First-principles data

Co1 Ni1 O5 P1 [Imma]
functional: r2SCAN meta-GGA
largest local moment: 1.63 μB
net magnetization: 0.00 T

Ag3 Fe2 O5 [P-1]
functional: r2SCAN+U
largest local moment: 3.99 μB
net magnetization: 0.00 T
magnetic energy difference ΔE = E_other − EFM (lowest-energy other order): -18 meV per magnetic atom